crystal & symmetry & case & method & remark & energy of formation [eV] \\
\hline
orthorhombic MnCr$_2$TeO$_8$ & Cmmm, No. 65 & neutral vacancy on the oxygen sublattice ($\mathrm{V_{O}}$) (next to 2 Cr and 1 Mn), 24-atom cell, from the pure elements & HSE06 & not the ground state; doubtful: it includes the strain energy of another functional's geometry & 3.35 \\